Simulation summary

At the LAK level, Al₄AsN₃ (P4̄3m, #215) (remark: doubtful: it includes the strain energy of another functional's geometry) shows a mixing enthalpy with respect to F4̄3m AlAs and F4̄3m AlN of 427.4 meV atom⁻¹.
At the DFT-LDA level, Al₄As₃N (P4̄3m, #215) shows a mixing enthalpy with respect to F4̄3m AlAs and F4̄3m AlN of 225.0 meV atom⁻¹.